Calculated properties

Formula & Case & Method & Remark & Result \\
\hline
bare Ru(0001) & bis(ethylcyclopentadienyl)ruthenium adsorbed on a full inhibitor layer of (tert-butyl)(dimethylamino)dimethylsilane (bound by SiMe2(tBu)(NMe2) → SiC8H20N* + ½ H2; 1.9 per nm²), less one molecule per cell,, 1.57 nm² cell & optB88-vdW//r2SCAN+rVV10 & not checked against measurements; the inhibitors move aside, over an unknown barrier & molecular adsorption energy, E(surface + molecule) − E(surface) − E(molecule) -1.52 eV \\
bare W(110) surface & tris(methylcyclopentadienyl)yttrium adsorbed, surface cell area 1.13 nm² & transition-state theory on r2SCAN+rVV10 & crowded by its periodic images; the adsorbed molecule has a nearly broken bond & Arrhenius E$_{des}$ for intact molecular desorption at 250 °C 4.01 eV; log10 A (s⁻¹), molecular desorption, 250 °C 20.1; log10[k$_{des}$,mol (s⁻¹)] at 150 °C -27.7; log10[k$_{des}$,mol (s⁻¹)] at 250 °C -18.5; log10[k$_{des}$,mol (s⁻¹)] at 350 °C -12.3; log10[k$_{des}$,mol (s⁻¹)] at 450 °C -7.9 \\
bare Cu(111) surface & reaction Si(NCO)4 → Si(NCO)3* + NCO*, 10 Pa gas pressure, 0.88 nm² cell & transition-state theory on optB88-vdW//r2SCAN+rVV10 & r2SCAN+rVV10 missed its lab check on sticking probabilities; a higher saddle may lie on the way; an unconfirmed saddle; the product can fall back, so it assumes a further step that takes 1 s & lg(r$_{net}$ / s⁻¹) per site, competing pathways excluded, T = 150 °C -8.3; lg(r$_{net}$ / s⁻¹) per site, competing pathways excluded, T = 250 °C -9.2; lg(r$_{net}$ / s⁻¹) per site, competing pathways excluded, T = 350 °C -10.0; lg(r$_{net}$ / s⁻¹) per site, competing pathways excluded, T = 450 °C -10.6 \\
bare NiSi(010) slab cut from the Pnma cell with b as its shortest edge & bis(ethylcyclopentadienyl)ruthenium adsorbed on a full inhibitor layer of butanethiol (bound by BuSH → C4H9S* + H*; 4.4 per nm²), surface cell area 1.13 nm² & rev-vdW-DF2//r2SCAN+rVV10 & not checked against measurements; the slab has a lower form & molecular adsorption energy, E(surface + molecule) − E(surface) − E(molecule) -0.70 eV \\
amorphous HfO2 with 6.7 OH per nm² & (cyclopentadienyl)tris(dimethylamido)hafnium adsorbed on a full inhibitor layer of 1,2,4-triazole (bound by triazole + OH* → C2H2N3* + H2O; 4.2 per nm²), 1.19 nm² cell, gas at 10 Pa & transition-state theory on r2SCAN+rVV10 & not checked against measurements; one patch of a glass that a learned potential made; with estimated vibrations & log10 θ$_{eq}$ of the intact molecule at 250 °C, neglecting reactions -11.1 \\
clean TiN(100) surface & reaction [C7H5O2]* + Ru(tmm)(CO)3 → [C7H5O2]Ru(tmm)(CO)2* + CO (Ru(tmm)(CO)3 = tricarbonyl(trimethylenemethane)ruthenium) at a full inhibitor layer of benzoic acid (bound by PhCOOH → C7H5O2* + ½ H2; 5.6 per nm²), surface cell area 1.78 nm² & optB88-vdW//r2SCAN+rVV10 & not checked against measurements; a structure isn't fully relaxed; from a constrained structure, not a true saddle; its electronic state is in doubt; other bonds change too & transition-state level, with the zero of energy at the separated reactants 15.54 eV; activation barrier from the adsorbed state 16.06 eV \\
non-crystalline Al$_{2}$O$_{3}$ with 7.2 surface OH groups per square nanometer & H2 adsorbed on a full inhibitor layer of butanoic acid (bound by nPrCOOH + OH* → C4H7O2* + H2O; 4.5 per nm²), surface cell area 1.11 nm² & HSE06-D3(BJ)//r2SCAN+rVV10 & r2SCAN+rVV10 missed its lab check on layers' densities and losses; one patch of a glass that a learned potential made; the reference surface relaxed to a lower form; the slab has a lower form & molecular adsorption energy, E(surface + molecule) − E(surface) − E(molecule) -0.08 eV \\
(101)-oriented α-cristobalite SiO$_{2}$ with single ≡Si–OH groups at a surface concentration of 4.9 nm⁻² & reaction O-[C3H9Si]* + MoCl5 → O-MoCl4* + [C3H9Si]Cl at a full inhibitor layer of (dimethylamino)trimethylsilane (bound by SiMe3(NMe2) + H* → SiC3H9* + C2H7N; 2.5 per nm²), 10 Pa gas pressure, 1.63 nm² cell & transition-state theory on optB88-vdW//r2SCAN+rVV10 & not checked against measurements; a higher saddle may lie on the way; with estimated vibrations & log10 of the first-order rate constant for reaction of the adsorbed species, in s⁻¹, at 400 °C -12.1 \\
Mo(110) with a (2×1) array of threefold-coordinated O adatoms at a coverage of 0.5 ML & reaction Ru(EtCp)2 → C14H17Ru* + H* (by C-H scission, on the surface's metal atoms; Ru(EtCp)2 = bis(ethylcyclopentadienyl)ruthenium) at a full inhibitor layer of aniline (bound by aniline → C6H6N* + ½ H2; 3.9 per nm²), surface cell area 1.82 nm² & r2SCAN+rVV10 & - & reacting C-H distance at the transition state 1.86 Å; reacting H-Mo distance at the transition state 1.78 Å; reacting C-Mo distance at the transition state 2.73 Å \\
bare Co(0001) & tris(acetylacetonato)ruthenium adsorbed, 1.47 nm² cell & rev-vdW-DF2//r2SCAN+rVV10 & this method missed its lab check on desorption; crowded by its periodic images; the adsorbed molecule has a nearly broken bond & molecular adsorption energy, E(surface + molecule) − E(surface) − E(molecule) -2.29 eV \\
β-Si3N4(0001) with 6.0 OH and 6.0 NH per nm², carrying the product of O-H* + Ru(EtCp)(NC4H4) → O-Ru(EtCp)* + pyrrole & H2 adsorbed, 10 Pa gas pressure, 1.50 nm² cell & transition-state theory on HSE06-D3(BJ)//r2SCAN+rVV10 & not checked against measurements; the slab has a lower form & log10 θ$_{eq}$ of the intact molecule at 250 °C, neglecting reactions -4.9 \\
Ge(100)-(2×1) with two H per dimer, one on each dimer atom & reaction PH2(tBu) → PH2* + tBu* (PH2(tBu) = (tert-butyl)phosphine), surface cell area 1.28 nm² & r2SCAN+rVV10 & not checked against measurements & final-state energy with products adsorbed, relative to reactants at infinite separation 1.03 eV \\